{"formula": "amorphous indium gallium zinc oxide with an atomic ratio of In:Ga:Zn = 5:1:3", "case": "Zn atom (bonded to 5 O; to 4 O without the defect; 2.77 Å from the defect) at interstitial H (charge -1; as a hydroxyl; nearest metals Ga at 2.3 Å, Zn at 2.4 Å, In at 2.7 Å, Zn at 2.8 Å and In at 2.9 Å)", "xc": "DFT (r2SCAN)", "remark": "not checked against measurements; a learned potential made the glass; it may ionize in a larger cell; metals trap two of the electrons, and in HSE06 such forms are almost never as stable as charge +1; includes a lasting rearrangement of the glass; without the cell's charged background, about 0.2 eV higher per unit of positive charge; with the core hole its sign may differ", "initial-state ΔBE(Zn 1s) vs. the Zn mean in the defect-free film [eV]": 0.15, "ΔEB(Zn 1s, initial state) with respect to the same site in the defect-free cell [eV]": -0.18}
{"formula": "amorphous In-Zn oxide (In:Zn = 1:2)", "case": "O atom (bonded to 2 In and 2 Zn; 3.92 Å from the defect) at interstitial H (charge -1; as H on metal; nearest metals Zn at 1.7 Å, Zn at 1.8 Å, In at 2.9 Å, Zn at 3.0 Å and Zn at 3.2 Å)", "xc": "DFT (r2SCAN)", "remark": "not checked against measurements; a learned potential made the glass; usually not the lowest form at this charge; without the cell's charged background, about 0.2 eV higher per unit of positive charge; with the core hole its sign may differ", "initial-state ΔBE(O 1s) vs. the O mean in the defect-free film [eV]": -0.17, "ΔEB(O 1s, initial state) with respect to the same site in the defect-free cell [eV]": -0.14}
{"formula": "an N dangling bond (backed by two Si) with S in place of the N near the interface of nitrided SiO2 on Si(110)", "case": "0.2 Å into the Si from interface 2", "xc": "HISS", "remark": "one site in one model; shallow levels aren't counted", "charge state stable for all Fermi levels in the Si band gap [e]": 0.00}
{"formula": "N3≡Si• dangling bond near the Si3N4/GaN(1-100) interface", "case": "5.0 Å into the a-Si3N4 from interface 2", "xc": "DFT (r2SCAN)", "remark": "one site in one model; shallow levels aren't counted", "equilibrium defect charge state across the full band gap of GaN [e]": 1}
{"formula": "BiSbTe3", "sg": "P2/m", "case": "Pb_Sb center, ordered phase of the alloy", "xc": "DD-RSH-CAM", "remark": "this method missed its lab check", "most positive stable charge state [e]": 0.00, "lowest stable charge state q [e]": -1}
{"formula": "V_O near the a-La2O3/a-SiO2 interface", "case": "z = 4.0 Å into a-La2O3 (z = 0 at interface 2), bonding neighbors: 4 La", "xc": "hybrid DFT (HSE06)", "remark": "one site in one model; the defect moves or rebonds away from this site", "total spin magnetic moment (q = +2) [μ_B]": 0.00, "shortest La-La distance across the vacancy in charge state +2 [Å]": 3.73}
{"formula": "(010) facet of YF3", "case": "ligand transfer F* + BCl3 → Cl* + BFCl2, which hands Cl to a top Y atom (originally bonded to 8 F), cell area 1.66 nm²", "xc": "HSE06-D3(BJ)//r2SCAN+rVV10", "remark": "not checked against measurements", "energy of the most strongly bound state found relative to the separated reactants [eV]": -1.56, "energy change from the most tightly bound state found to the separated products [eV]": 1.02}
{"formula": "the reaction CH3CH(CH3)OH* → CH3C(CH3)OH* + H* on Mo(110) precovered with 2.3 acac per nm²", "case": "1.75 nm² cell, acac: acetylacetonate", "xc": "rev-vdW-DF2", "remark": "the layer has a lower arrangement that the search missed; the barrier may be too high, as the path starts above the reactants' lowest state", "dTS(C-H), breaking bond [Å]": 1.50, "imaginary frequency of the transition state (magnitude, rigid slab) [cm-1]": 1046, "transition-state net Bader charge of the adsorbate [e]": -0.38, "ΔE_ZPE‡ for the forward reaction [eV]": -0.21}
{"formula": "titanium disilicide", "sg": "Cmcm", "case": "Mn in solid solution, chemical potentials bounded by the elemental phases or spontaneous vacancy formation, competing compounds not considered", "xc": "DFT (r2SCAN)", "remark": "this method missed its lab check; this route is in doubt", "equilibrium activation energy for diffusion by the Ti vacancy mechanism, relative to its most stable site (Ti-rich limit) [eV]": 9.56, "activation energy for Ti-vacancy-mediated diffusion at equilibrium under Si-rich conditions, referenced to the most stable site [eV]": 6.04}
{"formula": "chlorinated monoclinic HfO2(-111) with 2.3 terminal and 6.9 bridging Cl per nm²", "case": "one impact of a neutral 50 eV Ar atom, incident at 90° to the surface plane, undeflected path 0.48 Å from Cl and 1.72 Å from Hf, respectively 1.1 Å above and 0.6 Å below the highest host atom, depth positive below that atom, target temperature 0 K", "xc": "r2SCAN molecular dynamics", "remark": "one trajectory, not a mean", "depth of the projectile at t = 39.7 fs [Å]": -1.42, "depth of the projectile at t = 92.7 fs [Å]": -1.04, "depth of the projectile at t = 131.1 fs [Å]": -2.22, "depth of the projectile at t = 165.2 fs [Å]": -3.45, "depth of the projectile at t = 201.2 fs [Å]": -4.80}
{"formula": "amorphous indium gallium zinc oxide with an atomic ratio of In:Ga:Zn = 3:2:1", "case": "O atom (bonded to 2 In and 2 Zn; 3.31 Å from the defect) at an O vacancy (charge 0; the missing O was bonded to 1 In and 2 Ga; nearest metals Ga at 1.5 Å, In at 1.9 Å, Ga at 2.2 Å, Ga at 3.4 Å and Ga at 3.5 Å)", "xc": "LAK on r2SCAN geometries", "remark": "such values missed their lab check; a learned potential made the glass", "¹⁷O quadrupole coupling C_Q (eQV_zz/h) [MHz]": -2.41}
{"formula": "polar orthorhombic (Pca21) HfO2 with Se on 3.12% of the anion sites", "case": "stress-free, Hf32O62Se2 cell, uniform polarization reversal through the tetragonal structure", "xc": "DFT (LDA)", "remark": "not checked against measurements; the tetragonal structure is distorted", "polarisation switching barrier [meV per formula unit]": 110.0, "energy offset of the reversed-polarization state from the starting state, without dopant migration [meV per formula unit]": 0.0, "ferroelectric polarization Ps along c, half of the total reversal 2P_s [μC cm⁻²]": 63.9}
{"formula": "nickel monosilicide", "sg": "Pnma", "case": "MnP-type, b < a < c, uniaxial strain perpendicular to (010), transverse lattice vectors fixed", "xc": "DFT (r2SCAN)", "remark": "past the first instability in r2SCAN", "bond length d of the most stretched Si–Si pair at a tensile strain of 37.5% [Å]": 3.355}
{"formula": "the reaction AlI3* → AlI2* + I* on Al/Rh-terminated RhAl(110) precovered with 11.9 F per nm²", "case": "1.01 nm² cell", "xc": "harmonic transition-state theory on optB88-vdW//rev-vdW-DF2", "remark": "the same calculation in rev-vdW-DF2 missed its lab check on clean surfaces' barriers; the surface itself rearranges; the layer rearranges into a lower form than its reference; an adsorbed state may be short-lived; it may split as it lands; the layer has a lower arrangement that the search missed; the saddle has no imaginary mode on a rigid slab; counts from the reactant's rearranged layer; may include a further rebuilding of the surface; may be too fast, as any rise to the separated fragments isn't counted", "log10 of the forward rate constant in s⁻¹ at 200 °C": 11.6, "log10 of the forward rate constant in s⁻¹ at 300 °C": 11.7, "log10 of the forward rate constant in s⁻¹ at 400 °C": 11.8}
{"formula": "monoclinic zirconia", "sg": "P21/c", "case": "Nb_Zr-Y_Zr associate, charge +1, spin 1/2, about C1 symmetry, nucleus: O with 2 Zr at 2.17 to 2.19 Å and 1 Y at 2.36 Å, with the most spin", "xc": "r2SCAN on HSE06 geometries", "remark": "in a test radical the isotropic part was over 25% off the all-electron value", "¹⁷O A_iso [MHz]": -80.0, "anisotropic ¹⁷O hyperfine coupling constant b (A∥ = a + 2b) [MHz]": -103}
{"formula": "amorphous indium gallium zinc oxide with an atomic ratio of In:Ga:Zn = 1:4:1", "case": "O atom (bonded to 1 In, 1 Ga and 1 Zn; 3.44 Å from the defect) at an O vacancy with one H 2.0 Å away (charge -1; as H on metal; the missing O was bonded to 1 In and 2 Ga; the metals nearest to the vacant site are Ga at 1.5 Å, In at 1.6 Å, Ga at 2.3 Å, Ga at 3.3 Å and Zn at 3.6 Å)", "xc": "DFT (r2SCAN)", "remark": "such values missed their lab check; a learned potential made the glass; metals trap two of the electrons, and in HSE06 such forms are almost never as stable as charge +1", "¹⁷O quadrupole coupling C_Q (eQV_zz/h) [MHz]": 3.96, "η (EFG)": 0.53}
{"formula": "clean Ge(100)-p(2×2) with buckled dimers", "case": "reaction MoO2Cl2 → MoO2Cl* + Cl* (dissociative adsorption), surface supercell of 1.28 nm²", "xc": "r2SCAN+rVV10", "remark": "this method missed its lab check on barriers; its electronic state is in doubt", "activation energy of the reverse reaction [eV]": 0.52}
{"formula": "MoI4* → MoI3* + I* on tetragonal MoSi2(112), Si-terminated, 4.0 N(CH3)2 nm⁻² precoverage", "case": "A = 1.24 nm²", "xc": "harmonic transition-state theory on r2SCAN+rVV10//rev-vdW-DF2", "remark": "the same calculation in rev-vdW-DF2 missed its lab check on clean surfaces' barriers; the saddle has no imaginary mode on a rigid slab; the layer rearranges into a higher form than its reference, and a lower one may exist; may be too fast, as any rise to the separated fragments isn't counted", "log10(reaction probability per collision from the gas) at 300 °C, site blocking by the layer ignored": -4.8}
{"formula": "initially bare Si(111), with adatoms and rest atoms (2×2), after adsorbing 3.9 Cl per nm²", "case": "1.53 nm² cell", "xc": "r2SCAN+rVV10", "remark": "from a provisional projection", "initial-state average ICOHP of the back bonds to Si left unbroken, for surface Si that gains 1 added Cl neighbours [eV]": -4.62, "final-state average ICOHP of the unbroken back bonds to Si of surface Si atoms having 1 added Cl neighbours [eV]": -4.48}
{"formula": "2H-MoS2:Fe (P63/mmc, [Fe] = 7.7×10²⁰ cm⁻³, 4.17% of Mo sites)", "case": "bulk layered, fixed cell of the undoped crystal (r2SCAN+rVV10), periodic neutral dopants, C2v site, SOC excluded", "xc": "TASK on r2SCAN+rVV10 geometries", "remark": "not checked against measurements; another form is close in energy, and other methods may prefer it", "dopant-induced VB edge shift (host-core reference) [eV]": 0.016, "unfolded spectral weight of the valence band maximum [%]": 65, "VBM weight on Fe [%]": 6.8, "VBM exchange splitting ΔEex (minority − majority) [eV]": -0.058, "CBM shift upon doping, with host-core alignment [eV]": 0.004, "spectral weight PKm(k) of the conduction band edge state [%]": 80}
{"formula": "copper dialuminide", "sg": "I4/mcm", "case": "free-standing (110) nanofilm (thickness 3.11 nm), 29 atomic planes, both surfaces truncated at the Al plane 1.35 Å above the next Al plane, ordered array of 4.9 H adatoms per nm² on the upper surface", "xc": "PBEsol on rescaled r2SCAN geometries", "remark": "not checked against measurements", "E_ads per H atom (vs. ½ H2, negative = exothermic, ZPE excluded) [eV]": -0.37}
{"formula": "clean Rh(111) surface", "case": "band of the Mo-O stretch of O bonded to Mo and Rh (one mode per cell) at the reacting site after the step MoO2Cl* → MoO2* + Cl* (earlier: MoO2Cl2 dissociates at its bond to Cl), simulation cell of 1.0 nm²", "xc": "r2SCAN+rVV10", "remark": "such values missed their lab check in r2SCAN+rVV10; the product may have lower forms", "harmonic frequency [cm-1]": 778}
{"formula": "beta-Si3N4", "sg": "P63/m", "case": "Hf on Si's site next to a vacancy of N, on the N site with 3 Si neighbours at a mean 1.73 Å, net spin 1 μB at charge 0 and 0 μB at charge -1", "xc": "DD-r2SCAN", "mass-weighted atomic displacement between the relaxed 0 and -1 charge states [amu^½ Å]": 1.65, "peak atomic displacement for the 0/-1 charge-state pair [Å]": 0.11}
{"formula": "PtAl", "sg": "P213", "case": "free-standing (100) nanofilm (thickness 1.22 nm), 10 atomic layers thick, Al/Pt termination on both sides, each cut 0.92 Å above the adjacent Al/Pt layer, ordered Cl adsorption on the top side at a coverage of 4.2 atoms/nm²", "xc": "PBEsol on rescaled r2SCAN geometries", "remark": "not checked against measurements", "E_ads per Cl atom (vs. ½ Cl2, negative = exothermic, ZPE excluded) [eV]": -2.03}
{"formula": "cubic boron arsenide", "sg": "F-43m", "case": "Cl_i center, charge state +1", "xc": "PBEsol (partly with r2SCAN force constants) + T-matrix", "remark": "not checked against measurements; from a small supercell, whose images affect the defect strongly; rough, as an atom is too loosely held to be harmonic", "f_res,min from the phonon scattering phase shifts, sharp or broad resonance [THz]": 1.7}
{"formula": "tungsten carbide", "sg": "P-6m2", "case": "vacancy-mediated gallium diffusion, substituting for W, as a complex with a vacant W site", "xc": "DFT (r2SCAN)", "remark": "this method missed its lab check", "activation energy for diffusion with a frozen-in vacancy concentration [eV]": 2.52}
{"formula": "α-cristobalite SiO2(101) with 4.9 single silanols per nm²", "case": "reaction O-AlH2(NEtMe2)* + NH3 → O-AlH(NH2)(NEtMe2)* + H2 (co-reactant's ligand exchange; following O-H* + AlH3(NEtMe2) → O-AlH2(NEtMe2)* + H2; the grafted Al is bonded to one O of the surface), 1.63 nm² cell", "xc": "transition-state theory on HSE06-D3(BJ)//r2SCAN+rVV10", "remark": "r2SCAN+rVV10 missed its lab check on barriers; a lower path may exist", "log10 of the reaction rate per free site (s⁻¹) from the gas phase at 1 Torr and 100 °C": 1.5, "log10 of the reaction rate per free site (s⁻¹) from the gas phase at 1 Torr and 200 °C": 1.5, "log10 of the reaction rate per free site (s⁻¹) from the gas phase at 1 Torr and 300 °C": 1.6, "log10 of the reaction rate per free site (s⁻¹) from the gas phase at 1 Torr and 400 °C": 1.7, "log_10 k(100 °C) for barrier crossing by the adsorbed reactant (k in s⁻¹)": 3.6, "log_10 k(200 °C) for barrier crossing by the adsorbed reactant (k in s⁻¹)": 5.3}
{"formula": "rutile (titanium dioxide)", "case": "Fe_Ti center, charge -1, spin 5/2, about D2h symmetry", "xc": "DD-PBE0 on HSE06 geometries", "total net spin on iron atoms [electrons]": 4.18, "total net spin on oxygen atoms [electrons]": 0.69, "total net spin on titanium atoms [electrons]": 0.13}
{"formula": "Si0.5Ge0.5(100)-(2×1), with one F on each dimer atom", "case": "etch step (*Ge)(*Si)(*SiF)GeF + HF(g) → (*Ge)(*SiF)GeF2 + *SiH (HF breaking the Ge-Si back bond), at the Ge that starts bonded to F at 1.75, Si at 2.40, Si at 2.47 and Ge at 2.44 Å, whose 2.40 Å bond breaks, 1.22 nm² cell", "xc": "HSE06-D3(BJ)//r2SCAN+rVV10 with a ωB97M-V cluster correction", "remark": "not checked against measurements; one random arrangement of the alloy", "reactant adsorption energy (negative if bound) [eV]": -0.51, "product energy relative to the separated reactants [eV]": 0.06}
{"formula": "Ag at the coincidence interface between Mo(110) and bilayer graphene", "case": "one solute per 1.12 nm² of interface, 16:22 surface-cell match, rotation angle 6.2°, graphene under -0.1% and -2.6% in-plane strain", "xc": "r2SCAN+rVV10", "remark": "not checked against measurements; an idealized interface, with no sites tried inside the graphene", "free-surface segregation energy from a substitutional site in bulk Mo (negative if bound) (solute on the graphene fracture surface) [eV]": 0.87}
{"formula": "a 6-atom Al cluster on monolayer MoSe2", "case": "lowest form found, unreacted with the surface", "xc": "r2SCAN+rVV10", "remark": "this method missed its lab check", "energy gain per atom on clustering of isolated adatoms (positive if clustering is favorable) [eV]": 0.99, "energy required to detach a single atom from the cluster onto the bare surface as an isolated adatom [eV]": 2.00, "energy per metal atom referenced to the bulk phase of the metal [eV]": 1.36, "mean adsorption energy per atom relative to free atoms (positive = exothermic) [eV]": 2.38, "dissociation energy into adsorbed 4-atom and 2-atom clusters [eV]": 2.68, "dissociation energy into adsorbed 3-atom and 3-atom clusters [eV]": 3.17}
{"formula": "vacancy-compensated La-doped ZrO2 in the antipolar Pbca structure, 6.25% La on cation sites, 1.56% V_O on O sites", "case": "epitaxially strained to the (111) plane of the polar phase at -1% biaxial strain, in its own lowest-energy orientation, single Zr30La2O63 SQS", "xc": "HSE06 on r2SCAN+rVV10 geometries", "remark": "not checked against measurements", "ΔE vs. polar Pca21 film [meV per formula unit]": 0.8}